{"formula": "reaction MoO₂F₂* + Zn* → MoO₂F* + ZnF* on the Mo(110) surface", "xc": "RPBE//rev-vdW-DF2", "remark": "this method puts whole depositions too far uphill", "reaction energy (each species adsorbed separately) [eV]": 0.09}
{"formula": "CH₂C(C)O* fragmentation step giving CH₂* + CCO* on an Ru(0001) slab", "xc": "rev-vdW-DF2", "remark": "not checked against measurements", "reaction energy (each species adsorbed separately) [eV]": -0.27}
{"formula": "a-SiO₂ with 4.1 Si-CH₃ groups/nm²", "case": "etch step (*O)3Si(CH3) + HF(g) + NH3(g) → (*O)2SiF(CH3) + *OH + NH3(g) (HF breaking the Si-O back bond, with NH3 as the proton's relay), at the Si that starts bonded to O at 1.61, O at 1.64, O at 1.66 and C at 1.84 Å, whose 1.66 Å bond breaks, 1.45 nm² cell", "xc": "r2SCAN+rVV10", "remark": "not checked against measurements; may include the release of crowding strain; one patch of a glass that a learned potential made; one site of one small amorphous model", "reaction energy (from the separated reactants to the separated products) [eV]": -1.65, "reaction energy (from the separated reactants to the adsorbed products, before desorption) [eV]": -2.41}
{"formula": "IrCl₃* → IrCl₂* + Cl* on Ir(111)", "xc": "rev-vdW-DF2", "remark": "this method puts whole depositions too far uphill; a bond is so stretched that an adsorbate may be little more than its pieces", "reaction energy (each species adsorbed separately) [eV]": -0.30}
{"formula": "amorphous HfO₂ film surface with an areal OH density of 6.7/nm²", "case": "reaction Hf(NEtMe)4 → HfC12H32N4(H)* (in which the surface's O-H bond parts, with what it took from the surface in brackets; Hf(NEtMe)4 = tetrakis(ethylmethylamido)hafnium) at a full inhibitor layer of acetylacetone (enol) (bound by Hacac + OH* → C5H7O2* + H2O; 3.3 per nm²), less one molecule per cell,, 1.19 nm² cell", "xc": "HSE06-D3(BJ)//r2SCAN+rVV10", "remark": "not checked against measurements; a product has no bond to the surface, and might desorb; one patch of a glass that a learned potential made", "reaction energy (from the separated reactants to the adsorbed products) [eV]": 0.11}
{"formula": "H-terminated Si(001)-(2×1) under +1.5% biaxial strain", "case": "reaction H* + H* → H2(g) (recombinative desorption) at the two atoms of one dimer (Si-H and Si-H), 2.44 nm² cell", "xc": "HSE06-D3(BJ)//r2SCAN+rVV10", "remark": "not checked against measurements", "reaction energy (to the separated products) [eV]": 2.18, "reaction energy (to the adsorbed products, before desorption) [eV]": 2.11, "desorption energy of the gaseous product [eV]": 0.07}
{"formula": "bare Ta(110) surface", "case": "reaction aniline → NHPh* + H* (by N-H scission), 1.23 nm² cell", "xc": "RPBE//r2SCAN+rVV10", "remark": "not checked against measurements", "reaction energy (from the separated reactants to the adsorbed products, with the surface annealed) [eV]": -2.44}
{"formula": "dissociation of adsorbed CH₃N(CH)CH₂CH₂N(CH₂)CH₃ into adsorbed CH₃N(C)CH₂CH₂N(CH₂)CH₃ and H on the Al/Co-terminated CoAl(110) surface", "xc": "RPBE//rev-vdW-DF2", "remark": "not checked against measurements", "reaction energy (each species adsorbed separately) [eV]": -1.53}
{"formula": "reaction cyclo[CH(Si)CHCHCHCH]* → (Cp)* + Si* on Si-terminated IrSi(011) (axes b < a < c)", "xc": "optB88-vdW//rev-vdW-DF2", "remark": "not checked against measurements", "reaction energy (each species adsorbed separately) [eV]": 0.13}
{"formula": "stepped 4H-SiC(0001) surface with bilayer steps, H-terminated except at the reaction site", "case": "reaction SiCl2(g) → SiCl2* (addition to dangling bonds; the Si atom bridges the two sites) at two neighbouring atoms of a step's edge (bare C and bare C), 2.62 nm² cell", "xc": "rev-vdW-DF2//r2SCAN+rVV10", "remark": "not checked against measurements; other bonds change too", "reaction energy (from the separated reactants to the product) [eV]": -2.59}
{"formula": "NH₂/NH-terminated amorphous Si₃N₄ (4.3 NH₂/nm², 4.3 NH/nm²)", "case": "reaction Ru(dmbd)(CO)3 → Ru(dmbd)(CO)2* + CO (Ru(dmbd)(CO)3 = tricarbonyl(2,3-dimethylbutadiene)ruthenium) at a full inhibitor layer of acetic acid (bound by AcOH + NH2* → C2H3O2* + NH3; 4.3 per nm²), less one molecule per cell,, 1.16 nm² cell", "xc": "optB88-vdW//r2SCAN+rVV10", "remark": "not checked against measurements; its edge-sharing tetrahedra may be unusually reactive; one patch of a glass that a learned potential made; the separated products may be too high; the slab has a lower form", "reaction energy (from the separated reactants to the separated products) [eV]": 0.42}
{"formula": "dissociation of adsorbed CH₃CCH₃ into adsorbed CH₃CCH₂ and H on the Ni/Si-terminated NiSi(111) surface", "xc": "optB88-vdW//rev-vdW-DF2", "remark": "not checked against measurements", "reaction energy (each species adsorbed separately) [eV]": -0.98}
{"formula": "CNC(CH₃)(O)NC* → CNC(CH₃)NC* + O* on Rh(111)", "xc": "rev-vdW-DF2", "remark": "not checked against measurements", "reaction energy (each species adsorbed separately) [eV]": -1.44}
{"formula": "amorphous silicon nitride with excess silicon and 13 at.% incorporated H (SiN:H, simulated as Si₅₂N₅₆H₁₆)", "case": "reaction Si-N + NH3 → Si-NH2 + H-N of one molecule with one Si-N bond, at one 1.71 Å bond picked as typical, with the attacked Si bonded to 1 H and 3 N, and the leaving N to 3 Si at angles of 115° and 118° to the bond", "xc": "rev-vdW-DF2 on r2SCAN+rVV10 geometries", "remark": "the same calculation in r2SCAN+rVV10 missed its lab check on reaction energies; the glass is a bond-switching model; other bonds change too; the attacked bond doesn't fully break; includes a lasting rearrangement of the glass", "reaction energy (from the free gas and the empty glass, negative if favourable) [eV]": 1.50}
{"formula": "the reaction cyclo[C(CH2CH3)(SiI3)CHCHCHCH]* → (EtCp)* + SiI3* on Ru/Si-terminated CsCl-type RuSi(110)", "xc": "r2SCAN+rVV10//rev-vdW-DF2", "remark": "not checked against measurements", "reaction energy (each species adsorbed separately) [eV]": -2.02}
{"formula": "OH-covered a-InGaZnO₄ with 6.9 OH nm⁻²", "case": "reaction O-H* + O-Hf(NEtMe)3* → (O)2Hf(NEtMe)2* + HNEtMe (later ligand exchange; following O-H* + Hf(NEtMe)4 → O-Hf(NEtMe)3* + HNEtMe; the grafted Hf is bonded to two O of the surface), 1.16 nm² cell", "xc": "HSE06-D3(BJ)//r2SCAN+rVV10", "remark": "not checked against measurements; may be largely strain; one patch of a glass that a learned potential made; other bonds change too", "reaction energy (to the separated products) [eV]": 2.34, "desorption energy of the gaseous product [eV]": 2.34}
{"formula": "splitting of Al(C₂H₅)F₂* into AlF₂* and C₂H₅* on the RuAl(100) surface with aluminum as the outermost layer", "xc": "r2SCAN+rVV10//rev-vdW-DF2", "remark": "this method puts whole depositions too far uphill", "reaction energy (each species adsorbed separately) [eV]": 1.17}
{"formula": "the reaction Al(CH3CH(CH2)CH3)2(CH2CHCH2)* → Al(CH3CH(CH2)CH3)(CH2CHCH2)* + CH3CH(CH2)CH3* on Al/Ni-terminated NiAl(110)", "xc": "optB88-vdW//rev-vdW-DF2", "remark": "this method puts whole depositions too far uphill", "reaction energy (each species adsorbed separately) [eV]": -0.09}
{"formula": "amorphous Al₂O₃ film surface with an areal OH density of 7.2/nm²", "case": "reaction O-H* + SiHCl3 → O-SiHCl2* + HCl, 1.11 nm² cell", "xc": "ωB97M-V//r2SCAN+rVV10", "remark": "not checked against measurements; one patch of a glass that a learned potential made; other bonds change too; the slab has a lower form", "reaction energy (from the separated reactants to the adsorbed products) [eV]": -1.51, "reaction energy (from the separated reactants to the separated products) [eV]": -1.07, "desorption energy of the gaseous product [eV]": 0.44}
{"formula": "bare W(110) surface", "case": "reaction [S]* + AlMe2(OiPr) → Me* + [S]AlMe(OiPr)* (AlMe2(OiPr) = isopropoxodimethylaluminium) at a full inhibitor layer of butanethiol (bound by BuSH → C4H9* + S* + ½ H2; 2.7 per nm²), 1.48 nm² cell", "xc": "optB88-vdW//r2SCAN+rVV10", "remark": "not checked against measurements", "reaction energy (from the separated reactants to the adsorbed products) [eV]": 0.02}
{"formula": "bare Cu(111) surface", "case": "reaction EtI → I* + C2H5* (EtI = iodoethane), 0.88 nm² cell", "xc": "r2SCAN+rVV10", "remark": "not checked against measurements", "reaction energy (from the separated reactants to the adsorbed products) [eV]": -1.85}
{"formula": "CH₃N(CH₃)CHC(CH₃)O(ads) → CH₃N(CH)CH₃(ads) + CH₃CO(ads) on δ-Ni₂Si(100) with Ni termination, axes b < a < c", "xc": "rev-vdW-DF2", "remark": "not checked against measurements", "reaction energy (each species adsorbed separately) [eV]": 0.61}
{"formula": "surface reaction chain-C6(ads) → CCCC(ads) + C2(ads) on the (110) surface of IrAl terminated by Al and Ir", "case": "chain-C6: a chain of bare carbon atoms", "xc": "rev-vdW-DF2", "remark": "not checked against measurements", "reaction energy (each species adsorbed separately) [eV]": -0.27}
{"formula": "reaction TaF* → Ta* + F* on N-terminated ε-TaN(10-11)", "xc": "RPBE//rev-vdW-DF2", "remark": "this method puts whole depositions too far uphill", "reaction energy (each species adsorbed separately) [eV]": 0.75}
{"formula": "reaction HCl* → Cl* + H* on Si-terminated TiSi(210) (axes b < c < a)", "xc": "r2SCAN+rVV10//rev-vdW-DF2", "remark": "not checked against measurements", "reaction energy (each species adsorbed separately) [eV]": -1.26}
{"formula": "clean TiN(100) surface", "case": "reaction IMe → C5H8N2* (in which its C bonds to the surface's N; IMe = 1,3-dimethylimidazol-2-ylidene), 1.16 nm² cell", "xc": "rev-vdW-DF2//r2SCAN+rVV10", "remark": "not checked against measurements", "reaction energy (from the separated reactants to the adsorbed products) [eV]": -1.18}
{"formula": "surface reaction TiCl₄* + AlI₂* → AlClI₂* + TiCl₃* on the Al-terminated γ-TiAl(110) surface", "xc": "r2SCAN+rVV10//rev-vdW-DF2", "remark": "this method puts whole depositions too far uphill; the energy of spin polarization is rev-vdW-DF2's; the slab's lower magnetic state isn't used", "reaction energy (each species adsorbed separately) [eV]": 0.44}
{"formula": "the reaction (EtCp)* → cyclo[C(CHCH3)CHCHCHCH]* + H* on Ni(111)", "xc": "optB88-vdW//rev-vdW-DF2", "remark": "not checked against measurements", "reaction energy (each species adsorbed separately) [eV]": -0.25}
{"formula": "the reaction HMe-amd* → Me-amd* + H* on Al-terminated θ-CuAl2(001)", "case": "HMe-amd: N,N'-dimethylacetamidine, Me-amd: N,N'-dimethylacetamidinate", "xc": "optB88-vdW//rev-vdW-DF2", "remark": "not checked against measurements", "reaction energy (each species adsorbed separately) [eV]": -0.20}
{"formula": "reaction SiC* → C* + Si* on Si-terminated TaSi2(10-12)", "xc": "r2SCAN+rVV10//rev-vdW-DF2", "remark": "not checked against measurements; the surface itself rearranges", "reaction energy (each species adsorbed separately) [eV]": 1.06}
{"formula": "hydrogenated amorphous carbon with 36 atomic percent hydrogen (simulated as C₉₆H₅₄)", "case": "reaction C=C + HF → C(F)-CH of one molecule with one C=C bond, at one 1.34 Å bond picked as typical, with the attacked C bonded to 3 C, and the double bond's other C to 1 H and 2 C at angles of 118° and 118° to the bond", "xc": "r2SCAN on r2SCAN+rVV10 geometries", "remark": "the same calculation in r2SCAN+rVV10 missed its lab check on reaction energies; the glass is a bond-switching model", "reaction energy (from the free gas and the empty glass, negative if favourable) [eV]": 0.15}
{"formula": "dissociation of adsorbed SiF₂N(CH₃)₂ into adsorbed SiFN(CH₃)₂ and F on the Co/Si-terminated CoSi(100) surface", "xc": "RPBE//rev-vdW-DF2", "remark": "not checked against measurements", "reaction energy (each species adsorbed separately) [eV]": 0.84}